Computed values

Formula & System & Method & Remark & Initial-state part of the Y 3d shift (relative to Y on Sn's site at charge +1) [eV] \\
\hline
α-tin monoxide & Y dopant on a Sn site complexed with H in an interstitial position (Y_Sn–H_i), charge 0, atom: Y with 1 H at 2.06 Å and 4 O at 2.22 to 2.23 Å, part of the defect & r2SCAN ΔSCF & such values missed their lab check, which had only other elements & -0.93 \\